Simulation summary

Crystal; Symmetry; Functional; DOS within ~0.4 eV of EF [states/eV per atom]; Spin polarisation in the vicinity of the Fermi level [%]; Shear modulus (VRH average) [GPa]; Modulus of elasticity (Hill average) [GPa]; Maximum spin magnetic moment on a single atom [μB]; ΔE_mix vs. I4/mmm Rh3Ni and I4/mmm Rh3Pt [meV/atom]
PtNiRh6; Cmmm, orthorhombic; DFT-r2SCAN; 1.319; -3.93; 139.4; 355.9; 1.001; 8.187